DFT results

In$_{4}$Rh$_{2}$Zr$_{5}$ in Pbam, No. 55 by r²SCAN → σ$_{abs}$/V for a small spherical nanoparticle in water at λ = 400–700 nm 13 μm²/μm³, σ$_{abs}$/V for a small spherical nanoparticle in water at λ = 700–1350 nm 4.3 μm²/μm³
PtK$_{5}$O$_{2}$Te in P4/mmm, No. 123 by r²SCAN+rVV10 → spacing between the uppermost valence band and the next one of like spin 0.25 eV